DFT results

Task: estimate the r2SCAN result for TlSrO₃ (Pm-3m, cubic).
Answer: V/N 15.1 Å3/atom

Q: What does PBEsol give for Ni₈Pt₂Co (C2/m, monoclinic)?
A: The formation enthalpy is -0.03 eV atom⁻¹.

Q: What does PET-OMat-S (machine-learned potential) give for MoTaSi₂C₄ (P3m1, trigonal)?
A: The G_VRH is 74.76 GPa, the aggregate Young's modulus Y (VRH) is 199.3 GPa, the second-order elastic constant C11 is 325.0 GPa, the second-order elastic constant C12 is 115.9 GPa, the second-order elastic constant C13 is 128.9 GPa and the second-order elastic constant C33 is 407.3 GPa.

Q: What does MACE-MPA-0 (machine-learned potential) give for PtCu5Ti4 (P3m1)?
A: The G_VRH is 15.31 GPa, the aggregate Young's modulus Y (VRH) is 44.14 GPa, the second-order elastic constant C11 is 134.9 GPa, the second-order elastic constant C12 is 128.2 GPa, the second-order elastic constant C13 is 98.88 GPa and the second-order elastic constant C33 is 215.9 GPa.

Task: estimate the TASK result for W₃MoSe₇Te (P3m1, trigonal).
Answer: theoretical lowest direct bandgap 1.214 eV

Q: What does r2SCAN give for Co₆TaMg (P4/mmm, tetragonal)?
A: The second-order elastic constant C13 is 144.6 GPa, the second-order elastic constant C33 is 236.3 GPa, the second-order elastic constant C44 is 133.2 GPa, the largest on-site spin moment is 1.611 Bohr magnetons, the Poisson's ratio ν_H in the Hill approximation is 0.314 and the aggregate compressional wave velocity V_P is 5.429 km s⁻¹.

Q: What does mBEEF give for Ga₄Nb₃ (Immm, orthorhombic) (remark: doubtful: it includes the strain energy of another functional's geometry)?
A: The formation enthalpy is -0.27 eV atom⁻¹.

Task: estimate the r2SCAN result for NaRhS2 (R-3m).
Answer: V/N 17.6 Å3/atom

Q: What does r2SCAN give for In₄AgCuNi₆ (I4/mmm, tetragonal) (keeping the Ni₆CuAgAl₄ lattice)?
A: The average nearest-neighbor distance ⟨d_NN⟩ is 2.475 Å and the ⟨d⟩ from the In site to its 8 NNs is 2.529 Å.

Q: What does r2SCAN give for MoAu5 (P-62m) (+1% biaxial strain in the (0001) plane)?
A: The a-axis lattice constant is 4.998 Å, the c-axis lattice parameter is 4.822 Å, the density ρ is 17.21 g/cc, the average nearest-neighbor distance ⟨d_NN⟩ is 2.832 Å, the shortest center-to-vertex distance in the Au coordination polyhedron is 2.779 Å and the maximum first-shell bond length around gold is 2.949 Å.

Q: What does rev-vdW-DF2 give for Bi₂BaO₄ (R-3m, rhombohedral)?
A: The second-order elastic constant C13 is 29.79 GPa, the second-order elastic constant C33 is 60.54 GPa, the second-order elastic constant C44 is 6.26 GPa and the Poisson's ratio ν_H in the Hill approximation is 0.418.

Q: What does B3PW91 give for CTe2 (P42/mnm) (at 1 GPa)?
A: The theoretical E_g is 1.52 eV.

Task: estimate the HSE06+D3 result for CH₃Br (Cmc2₁, orthorhombic).
Answer: V/N 13.9 Å3/atom

Q: What does SG4 give for La₂NOCl (P3m1, trigonal)?
A: The G_VRH is 32.74 GPa, the aggregate Young's modulus Y (VRH) is 85.10 GPa, the second-order elastic constant C11 is 137.5 GPa, the second-order elastic constant C12 is 79.49 GPa and the second-order elastic constant C13 is 39.06 GPa.

Task: estimate the PBEsol result for Ga₂ZnBaGe (C2, monoclinic).
Answer: formation enthalpy -0.40 eV atom⁻¹

Task: estimate the LDA result for SbBiTe3 (C2/m).
Answer: theoretical E_g 0.26 eV

Task: estimate the r2SCAN result for LiNaTa2Se6 (Amm2).
Answer: V/N 34.4 Å3/atom

Q: What does GW (G0W0 from PBE) give for anatase (TiO₂) (-3% biaxial (001) strain at constant perpendicular cell length)?
A: The theoretical E_g is 3.90 eV.
When unstrained TiO2 (anatase, I41/amd) is measured, the band gap is 3.2 eV.

Task: estimate the PET-MAD-S 1.6 (machine-learned potential) result for Ta3WS6 (R3) (+2.4% uniaxial strain along [11-20], other dimensions held).
Answer: energy relative to the unstrained structure 5.051 meV/atom and uniaxial stress σ (positive in tension) 3.558 GPa

Q: What does HSE06 give for PbZrN2 (I-42d)?
A: The theoretical E_g is 0.69 eV.

Q: What does optB88-vdW give for Mo₃Ti₅C₂N₂ (C2, monoclinic) (applied [100]–[010] shear of +4.5%)?
A: The mean density of states in a window of roughly ±0.4 eV centred on E_F is 0.623 states/eV per atom.

Q: What does MACE-MPA-0 (machine-learned potential) give for isoferroplatinum (Pt₃Fe) (+0.8% uniaxial deformation along [111]) (remark: not the ground state)?
A: The energy relative to the unstrained structure is 0.914 meV/atom and the uniaxial stress σ (positive in tension) is 2.438 GPa.

Q: What does r2SCAN+D3(BJ) give for BiSc₂SbSe₆ (Cm, monoclinic) (applied [001]–[010] shear of +1.5%)?
A: The conduction-band effective mass is 0.63 mₑ.

Task: estimate the SCAN+rVV10 result for K2Cd (P6/mmm) (remark: doubtful: it includes the strain energy of another functional's geometry).
Answer: formation enthalpy 0.10 eV atom⁻¹

Q: What does HSE06 give for TaNb6 (I4/mmm) (+2.4% biaxial strain in the (001) plane, other dimensions held)?
A: The theoretical E_g is 0.00 eV.

Q: What does r2SCAN give for Ga₁₀CoLa₂ (I4/mmm, tetragonal)?
A: The V/N is 18.8 Å3/atom.

Task: estimate the PBEsol result for GaAlCu₂Co₂Ru₂ (P4mm, tetragonal).
Answer: mean density of states in a window of roughly ±0.2 eV centred on E_F 1.133 states/eV per atom, spin polarization ratio near the Fermi energy -42.89 % and largest on-site spin moment 1.086 Bohr magnetons

Task: estimate the TASK result for AlMn₂B₂ MAB phase (+2.4% biaxial (001) strain at constant perpendicular cell length).
Answer: magnetic moment 1.01 μ_B/atom

Task: estimate the RPA@r2SCAN result for CrYB₄ (Cmmm, orthorhombic).
Answer: formation enthalpy -0.71 eV atom⁻¹

Task: estimate the HSE06 result for Al₄AuGdGe₂ (R-3m, rhombohedral).
Answer: magnetic moment 0.89 μ_B/atom

Task: estimate the r2SCAN+D3(BJ)+SOC result for CAtN (R3m, rhombohedral).
Answer: directional harmonic mean hole mass ⟨1/m_h*⟩⁻¹ 0.759 mₑ

Task: estimate the GW (G0W0 from r2SCAN) result for AlGaY₄N₆ (C2/m, monoclinic).
Answer: theoretical E_g 1.69 eV